First-principles data

Formula, Symmetry, System, Functional, Remark, Result
amorphous Si44O66 cell representing SiOₓ at x = 1.5, -, "one NH3 molecule, at the saddle point of the hop through one cell's limiting aperture, centered 2.77 Å from the closest atom of the undeformed glass, nearest contact H–O 2.32 Å", r2SCAN+rVV10, "the glass is a bond-switching model; for the intact gas, which may also react with the glass; the gas only turns or shifts at the saddle; one of the path's saddles is unconfirmed, so the barrier may be too low", harmonic wavenumber of the guest with the glass held still (7th highest mode) 440 cm-1; harmonic wavenumber of the guest with the glass held still (8th highest mode) 220 cm-1; harmonic wavenumber of the guest with the glass held still (9th highest mode) 190 cm-1; harmonic wavenumber of the guest with the glass held still (10th highest mode) 150 cm-1; harmonic wavenumber of the guest with the glass held still (11th highest mode) 90 cm-1
"P42/nmc tetragonal Hf0.25Zr0.75O2, Mg on 3.12% of cation sites, compensating O vacancies on 1.56% of O sites", -, "fully relaxed Zr24Hf7MgO63 supercell, one special quasi-random structure", DFT-r2SCAN, the same calculation in r2SCAN+rVV10 missed its lab check, energy relative to the polar Pca21 phase 30.7 meV per formula unit
reaction MoO2I2 + (CH3)3CNH2 → MoO2((CH3)3CNH)I + HI in the gas phase, -, -, PBE0-D3(BJ)//ωB97X-D3(BJ), the same calculation in ωB97M-V missed its lab check on activation energies, "activation enthalpy at 298 K (from separated reactants, singlet path) 23.2 kJ/mol"
amorphous In-Ga-Zn-O (In:Ga:Zn = 2:3:1), -, "In atom (neighbours O at 2.09, 2.11, 2.13, 2.19 and 2.19 Å; nearest metal Zn at 3.38 Å; 2.41 Å from the defect) at an O vacancy (charge +2; the missing O was bonded to 4 In; nearest metals In at 2.2 Å, In at 2.4 Å, In at 2.6 Å, Ga at 2.7 Å and In at 2.8 Å)", LAK ΔSCF on r2SCAN geometries, "not checked against measurements; a learned potential made the glass; without the cell's charged background, about 0.2 eV higher per unit of positive charge", core-level In 3d binding-energy shift (relative to its element's mean in the defect-free film) 0.46 eV
TaCl5 + bare rutile TiO2(110) system, -, "molecular adsorbate, areal density 0.87 nm⁻²", r2SCAN+rVV10, "not checked against measurements; depends on the slab's thickness; at best metastable, as a reacted form is lower in r2SCAN+rVV10", adsorption energy (negative if bound) -0.88 eV
AlH(CH3)2 on NiAl(110) with mixed Al/Ni termination and an iPr-dad precoverage of 1.2 per nm², -, "1.64 nm² cell, iPr-dad: 1,4-diisopropyl-1,4-diazabutadiene", optB88-vdW//rev-vdW-DF2, the same calculation in rev-vdW-DF2 missed its lab check on clean surfaces; the clean surface's cell may differ in width, change in adsorption energy from the clean surface (positive if weaker) -0.16 eV
zinc-blende SiGe, F-43m, "vacancy–phosphorus complex (VSi–PGe), ordered alloy, charge state -1, C_3v symmetry", DFT-r2SCAN, the ground state's spin is unsure; another spin is lower in r2SCAN, "mean distance from P to 3 Si neighbours (for the defect's P, 64-site cell, one k-point) 2.305 Å; net spin moment 2 μB"
amorphous phase of Hf2Si2O5N2, -, "reaction Si-O + NH3 → Si-NH2 + H-O of one molecule with one Si-O bond, one representative bond, r = 1.59 Å, attacked atom Si (neighbors O ×4), leaving atom O (neighbors Si ×1, Hf ×1, bond angle 129°)", r2SCAN+rVV10, a learned potential made the glass; other bonds change too, zero-point correction to the energy of the molecule beside the bond before it reacts (relative to the free gas and the empty glass) 0.21 eV; zero-point correction to the reaction energy (from the free gas and the empty glass) 0.15 eV
amorphous phase of Zr2Al2O7, -, "reaction Zr-O + NH3 → Zr-NH2 + H-O of one molecule with one Zr-O bond, one typical site: 2.17 Å bond, attacked Zr with 8 O neighbors, leaving O with 1 Al and 2 Zr neighbors, angles to the bond 97° and 112°", PBE0-D3(BJ) on r2SCAN+rVV10 geometries, the same calculation in r2SCAN+rVV10 missed its lab check on reaction energies; a learned potential made the glass; other bonds change too; the search is unsure in glasses with a metal; the attacked bond doesn't fully break, "reaction energy (from the free gas and the empty glass, negative if favourable) 2.38 eV"
HfZrO4 (hafnium zirconate), Pc, "hydrogen–scandium complex (H_i–Sc_Hf), polar orthorhombic phase, Hf and Zr in alternate (001) planes, charge -1, spin 1/2, about C1 symmetry, nucleus: Hf with 7 O at 2.04 to 2.28 Å and 1 H at 2.42 Å, 3.36 Å from the atom with the most spin", DFT-HSE06, hardly checked against measurements for such a metal; this charge is never the stable one; the isotropic part lacks core polarization, principal ¹⁷⁷Hf hyperfine value (smallest in size) -7.82 MHz; principal ¹⁷⁷Hf hyperfine value (middle in size) -11.1 MHz; principal ¹⁷⁷Hf hyperfine value (largest in size) -12.4 MHz
underdense amorphous InGaZnO4 of density 5.24 g/cm³, -, "In atom (bonded to 5 O; 3.56 Å from the defect) at an O vacancy with one H 4.2 Å away (charge -1; as H on metal; the missing O was bonded to 2 In and 1 Zn; the metals nearest to the vacant site are In at 1.6 Å, In at 1.8 Å, Zn at 2.2 Å, Zn at 2.6 Å and In at 3.4 Å)", HSE06 on r2SCAN geometries, "such values missed their lab check, which had only other elements; a learned potential made the glass; metals trap two of the electrons, and in HSE06 such forms are almost never as stable as charge +1", quadrupole coupling C_Q of ¹¹⁵In -420 MHz
perovskite SrZrO3 with 1 Y for Zr and 1 Ta for Zr in 8 formula units, -, "lowest arrangement found, stress-free, space group P-1, pseudocubic axes a ≤ b ≤ c, single domain at 0 K and fixed strain", DFT (LDA), not checked against measurements, permittivity between fields of ±1 MV/cm (along a) 41.8; polarization induced by 1 MV/cm (along a) 3.62 μC/cm²; energy density stored at 1 MV/cm (along a) 1.82 J/cm³
zinc-blende gallium monoarsenide, -, "nitrogen–copper complex (NAs–CuGa), charge -2, C3v symmetry, local vibrational mode: the 2nd highest of 2", DFT-r2SCAN, -, isotope shift of the harmonic wavenumber (¹⁵N in place of ¹⁴N at the defect's N) -12.3 cm-1
beta-Ga2O3, C2/m, "S on O's site next to a vacancy of O, on the O site with 3 Ga neighbours at a mean 1.91 Å and the O site with 3 Ga neighbours at a mean 1.87 Å, net spin 1 μB at charge +1 and 0 μB at charge 0, in a metastable form at charge +1", DFT-HSE06, "one charge is never the lowest (negative U); from an extrapolated curve; such barriers missed their lab check, and real ones can be far lower", classical capture barrier from the configuration-coordinate curves (electron capture at charge +1) 0.19 eV
isolated W adatom on a pseudomorphic Ru monolayer on Mo(110), -, -, r2SCAN+rVV10, the added element's arrangement is assumed, distance to the nearest Ru atom (at the easiest hop's saddle) 2.36 Å; height above the clean surface's outermost atom (at the easiest hop's saddle) 1.09 Å; Bader charge (at the easiest hop's saddle) 0.46 e; magnitude of its Hirshfeld spin moment (at the easiest hop's saddle) 0.00 μB
amorphous GaZnO_x (Ga/Zn = 1/5), -, "O atom (bonded to 1 Ga and 3 Zn at 1.90 to 2.18 Å), quenched sample no. 7, free of defects", DFT-r2SCAN, such values missed their lab check; a learned potential made the glass, quadrupole coupling C_Q of ¹⁷O -4.05 MHz; field-gradient asymmetry η 0.79
Al8SbAs7, F-43m, "copper at an interstitial site (Cu_i), atomically ordered alloy", DFT-HSE06, a lower state may be missing; this method missed its lab check, highest stable charge 1 e; lowest stable charge 0.00 e
Al3Hf, I4/mmm, "freestanding 0.81 nm thick membrane with (101) surface orientation, made, D0₂₂ phase, N = 9 layers, Al-terminated both sides, cut at 0.90 Å above the next Al layer", RPBE on rescaled r2SCAN geometries, not checked against measurements; partly reconstructed from the ideal cut, "excess energy over the bulk crystal (0 K, surplus atoms referred to Al metal) 0.356 eV/atom; excess energy per nominal surface area (0 K, surplus atoms referred to Al metal) 1.32 J/m²"
C diffusion along the Σ27 (115)[1-10] symmetric tilt grain boundary in fcc Cu, -, -, DFT-r2SCAN, this method missed its lab check, "activation energy including any defect formation (along [1-10]) 0.40 eV; activation energy including any defect formation (along [55-2]) 1.50 eV; activation energy in the easiest direction minus the bulk's -0.76 eV; activation energy in the easiest direction minus the bulk's, plus the segregation energy -1.31 eV"
"reaction intermediate of BBr3 + TiCl4 → BBr2Cl + TiBrCl3 (ligand exchange, gas phase)", -, "spin multiplicity 1, containing both the breaking and the forming bonds", r2SCAN-D4//ωB97X-D3(BJ), not checked against measurements, enthalpy at 298 K relative to the separated reactants 25.9 kJ/mol
α-cristobalite SiO2(101) with 4.9 single silanols per nm², -, "band of the torsion of OH bonded to Si (the higher in wavenumber of 2 such; one mode per cell) at the reacting site after the step Hf-O-H* + GaMe3 → Hf-O-GaMe2* + CH4 (earlier: HfCl4 binds at O-H and loses Cl as HCl, then H2O replaces the grafted group's Cl with OH, releasing HCl (three times)), 1.6 nm² cell", DFT-PBEsol, not checked against measurements; the product may have lower forms, "infrared intensity (per cell, field normal to the surface) 1.4 km/mol"
HfO2, Pca21, "F on O's site next to a vacancy of O, charge 0, spin 1/2, on the O site with 3 Hf at a mean 2.10 Å and the O site with 4 Hf at a mean 2.18 Å, about C1 symmetry, nucleus: Hf with 5 O at 2.05 to 2.33 Å and 1 F at 2.33 Å, with the most spin", DD-PBE0 on HSE06 geometries, "hardly checked against measurements for such a metal; the electron may be partly the host's own; the orbital term is left out, and may be large; the isotropic part lacks core polarization", isotropic ¹⁷⁷Hf hyperfine coupling a -6.54 MHz; axial ¹⁷⁷Hf hyperfine coupling b (A∥ = a + 2b) -4.84 MHz
aqueous-phase hydrolysis of the Si-N linkage by water in the SiF3-N(CH3)2 cluster representing SiCN, -, "alt. to lowest path found, associative mechanism, pure H₂O, 3 additional explicit H₂O", ωB97M-V/SMD//B3LYP-D4, this method missed its lab check; a structure keeps a stray imaginary mode; ωB97M-V's Si-N barriers are far below those from measured etch rates, Gibbs energy barrier at 25 °C (largest rise from the reactants or any minimum reached first) 50.2 kJ/mol
bulk GaF3, R-3c, etch reaction GaF3(s) + 2 H2O(g) → GaF(OH)2(g) + 2 HF(g), ωB97M-V//r2SCAN+rVV10, only r2SCAN+rVV10 has a lab check's verdict, overall reaction energy per atom removed 3.12 eV